Computed values

| crystal | space group | system | method | remark | substitution energy [eV] |
|---|---|---|---|---|---|
| rhombohedral bismuth | - | substitutional Co dopant (Co_Bi), on 1 of 32 sublattice sites | HSE06 hybrid DFT | doubtful: it includes the strain energy of another functional's geometry | 2.60 |
| 3R-silver indium oxide | - | Y substituting for In (Y_In), on 1 of 7 sublattice sites | PET-OMat-S (machine-learned potential) | - | -4.68 |
| monoclinic CdHg2Te3 | #6 | Au substituting for Cd (Au_Cd) (site 1 of 2), on 1 of 4 sublattice sites | r2SCAN meta-GGA | - | 1.45 |
| Ga4Al4PAs7 | R3 | In substituting for Al (site 2 of 2), 1 in 8 | MACE-MPA-0 (machine-learned potential) | - | 0.56 |
| Ga2Al3N5 | Imm2 | Ge substituting for Ga, 1 in 10 | HSE06 hybrid DFT | - | 2.85 |
| NbGe2 | P3212 | Bi substituting for Ge, 1 in 18 | DFT-LDA | doubtful: it includes the strain energy of another functional's geometry | 1.88 |
| B8 aluminum arsenide | - | Pb substituting for Al (Pb_Al), on 1 of 18 sublattice sites | r2SCAN meta-GGA | - | 1.92 |
| Pt9ZnIn2 | P4/mmm | Cd substituting for In, 1 in 4 | MS1 | doubtful: it includes the strain energy of another functional's geometry | 0.93 |